an O vacancy with added H and F near the interface of amorphous HfO2 on amorphous InGaZn4O7, 0.2 Å into the amorphous HfO2 from interface 1 / HISS (remark: one site in one model; one charge is only metastable; includes a wider rearrangement of the stack; the same calculation in HSE06 missed its lab check) / (+2/0) charge transition level above the VBM of amorphous InGaZn4O7 4.44 eV
an O vacancy near the interface of amorphous Al2O3 on amorphous InGaZn4O7, 0.1 Å into the amorphous Al2O3 from interface 1, at a site bonded to 2 Al + 2 Zn / r2SCAN (remark: one site in one model; one charge is only metastable; a nearby site is lower; a lower state of another sort isn't counted; not converged with the cell's size; a lower structure may be missing; the same calculation in HSE06 missed its lab check) / (+2/+1) charge transition level above the VBM of amorphous InGaZn4O7 2.27 eV / (+2/0) charge transition level above the VBM of amorphous InGaZn4O7 1.81 eV